Computed values

* TaTi3Si4 [Pmmm], +2.4% biaxial strain in the (100) plane, other dimensions held: DFT (LDA) nearest-neighbor distance averaged over all atoms 2.605 Å, minimum first-shell coordination distance d_min of Ta 2.638 Å, first-shell Ta bond distance (max.) 2.919 Å
* calcium nitride bromide [#166], +2.25% biaxial strain in the (0001) plane, other dimensions held: DFT-PBEsol nearest-neighbor distance averaged over all atoms 2.627 Å, minimum first-shell coordination distance d_min of Br 3.088 Å, first-shell Br bond distance (max.) 3.088 Å
* Mo2SSe3 [#156], +3% shear strain between [1-100] and [11-20]: PBE+D3(BJ) nearest-neighbor distance averaged over all atoms 2.474 Å, minimum first-shell coordination distance d_min of S 2.401 Å, first-shell S bond distance (max.) 2.423 Å
* PtIrTi2Si4 [#6], +3% biaxial strain in the (100) plane, other dimensions held: DFT (LDA) nearest-neighbor distance averaged over all atoms 2.535 Å, minimum first-shell coordination distance d_min of Ti 2.605 Å, first-shell Ti bond distance (max.) 3.148 Å
* In3NTe3 [#189], on the lattice of Sc3NTe3: DFT-PBEsol nearest-neighbor distance averaged over all atoms 2.461 Å, In-site bond distance averaged over the first neighbor shell 2.108 Å
* TiHfS2Se2, 2D sheet, +2% biaxial strain in its plane: DFT-PBEsol nearest-neighbor distance averaged over all atoms 2.503 Å, vertical distance between the top and bottom atoms 3.187 Å, minimum first-shell coordination distance d_min of Se 2.572 Å, first-shell Se bond distance (max.) 2.644 Å
* vanadium disulfide [#160], on the lattice of NbS2: PBE+D3(BJ) nearest-neighbor distance averaged over all atoms 2.392 Å, mean distance between the vanadium site and the 6 closest atoms 2.393 Å
* NiPtPdMn [#47], on the lattice of MnCoPtNi: DFT-PBE nearest-neighbor distance averaged over all atoms 2.611 Å, mean distance between the palladium site and the 12 closest atoms 2.617 Å
* cadmium selenide, 2D sheet: DFT-PBE nearest-neighbor distance averaged over all atoms 2.770 Å, vertical distance between the top and bottom atoms 3.262 Å, a 3.937 Å, mean distance between the cadmium site and the 3 closest atoms 2.808 Å
* Si5C3 [Cm], +2.25% shear strain between [001] and [010]: DFT (r2SCAN) nearest-neighbor distance averaged over all atoms 1.944 Å, minimum first-shell coordination distance d_min of Si 1.871 Å, first-shell Si bond distance (max.) 2.252 Å
* Nb2CN [#6], -3% biaxial strain in the (100) plane, other dimensions held: DFT (r2SCAN) nearest-neighbor distance averaged over all atoms 2.147 Å, first-shell Nb bond distance (max.) 2.260 Å
* NaAuO [Cmme], on the lattice of InAuO: DFT-PBEsol nearest-neighbor distance averaged over all atoms 2.116 Å, mean distance between the sodium site and the 2 closest atoms 2.334 Å
* alpha-lithium nitride, +1% uniaxial strain along [0001], other dimensions held: DFT-PBEsol nearest-neighbor distance averaged over all atoms 2.014 Å, minimum first-shell coordination distance d_min of N 1.944 Å, first-shell N bond distance (max.) 2.084 Å
* ZrHf3N4 [C2/m], on the lattice of ZrTi3N4: DFT-PBEsol nearest-neighbor distance averaged over all atoms 2.142 Å, mean distance between the hafnium site and the 6 closest atoms 2.144 Å
* tungsten diselenide, 2D sheet: DFT-PBEsol nearest-neighbor distance averaged over all atoms 2.525 Å, vertical distance between the top and bottom atoms 3.351 Å, a 3.273 Å, mean distance between the selenium site and the 3 closest atoms 2.525 Å
* In2Ga3AlSb6 [P3m1], +1% biaxial strain in the (0001) plane, other dimensions held: DFT (r2SCAN) nearest-neighbor distance averaged over all atoms 2.707 Å, minimum first-shell coordination distance d_min of Al 2.685 Å, first-shell Al bond distance (max.) 2.719 Å
* germanium telluride, 2D sheet, +0.5% biaxial strain in its plane: DFT-PBEsol nearest-neighbor distance averaged over all atoms 2.695 Å, vertical distance between the top and bottom atoms 3.022 Å, minimum first-shell coordination distance d_min of Te 2.695 Å, first-shell Te bond distance (max.) 3.129 Å
* Sn2VS6 [#164], +3% uniaxial strain along [0001], other dimensions held: rev-vdW-DF2 nearest-neighbor distance averaged over all atoms 2.522 Å, minimum first-shell coordination distance d_min of Sn 2.564 Å, first-shell Sn bond distance (max.) 2.564 Å
* Na2PtH4 [I4/mmm], +3% biaxial strain in the (100) plane, other dimensions held: DFT-PBEsol nearest-neighbor distance averaged over all atoms 1.901 Å, minimum first-shell coordination distance d_min of Pt 1.651 Å, first-shell Pt bond distance (max.) 1.651 Å
* Zr3PbBa2O9 [#123]: DFT-PBE (remark: doubtful) nearest-neighbor distance averaged over all atoms 2.273 Å, unit-cell parameter c 12.62 Å, mean distance between the zirconium site and the 6 closest atoms 2.104 Å
* tetragonal VPbO3, +2.25% biaxial strain in the (001) plane, other dimensions held: DFT (r2SCAN) nearest-neighbor distance averaged over all atoms 1.949 Å, minimum first-shell coordination distance d_min of O 1.649 Å, first-shell O bond distance (max.) 2.018 Å
* alpha-berlinite (aluminum phosphate), +2.25% shear strain between [0001] and [11-20]: DFT-PBE nearest-neighbor distance averaged over all atoms 1.573 Å, minimum first-shell coordination distance d_min of P 1.536 Å, first-shell P bond distance (max.) 1.542 Å
* titanium dioxide [#136], on the lattice of ZrO2: DFT-PBEsol nearest-neighbor distance averaged over all atoms 2.067 Å, mean distance between the titanium site and the 6 closest atoms 2.095 Å
* CdSrO2 [#166], on the lattice of SrCaO2: DFT (LDA) nearest-neighbor distance averaged over all atoms 2.429 Å, mean distance between the cadmium site and the 6 closest atoms 2.407 Å
* GaInSc2O6 [#164], +2% biaxial strain in the (0001) plane, other dimensions held: DFT-PBEsol nearest-neighbor distance averaged over all atoms 2.088 Å, minimum first-shell coordination distance d_min of Ga 2.175 Å, first-shell Ga bond distance (max.) 2.175 Å
* TiZr2HfO8 [#3], +1.5% shear strain between [010] and [001]: DFT (r2SCAN) nearest-neighbor distance averaged over all atoms 2.005 Å, minimum first-shell coordination distance d_min of Hf 2.019 Å, first-shell Hf bond distance (max.) 2.148 Å
* MoReO6 [#90], -3% biaxial strain in the (100) plane, other dimensions held: DFT-PBEsol nearest-neighbor distance averaged over all atoms 1.859 Å, minimum first-shell coordination distance d_min of Re 1.826 Å, first-shell Re bond distance (max.) 1.881 Å
* MgSn2O3 [#129], -2.25% biaxial strain in the (001) plane, other dimensions held: rev-vdW-DF2 nearest-neighbor distance averaged over all atoms 2.137 Å, minimum first-shell coordination distance d_min of Mg 1.931 Å, first-shell Mg bond distance (max.) 1.931 Å
* Bi2Te2Se, 2D sheet, +2.4% biaxial strain in its plane: DFT-PBEsol nearest-neighbor distance averaged over all atoms 3.058 Å, vertical distance between the top and bottom atoms 7.016 Å, minimum first-shell coordination distance d_min of Te 3.050 Å, first-shell Te bond distance (max.) 3.050 Å
* Al7Ni [#12], -2.25% biaxial strain in the (001) plane, other dimensions held: DFT-PBEsol nearest-neighbor distance averaged over all atoms 2.632 Å, minimum first-shell coordination distance d_min of Ni 2.543 Å, first-shell Ni bond distance (max.) 2.757 Å
* GeSiC2 [#187], +1.5% biaxial strain in the (0001) plane, other dimensions held: PBE+D3(BJ) nearest-neighbor distance averaged over all atoms 1.852 Å, minimum first-shell coordination distance d_min of Ge 1.852 Å, first-shell Ge bond distance (max.) 1.852 Å
* Pb2CGe [#115], +1.5% shear strain between [001] and [100]: DFT-PBE nearest-neighbor distance averaged over all atoms 2.484 Å, minimum first-shell coordination distance d_min of C 2.401 Å, first-shell C bond distance (max.) 2.410 Å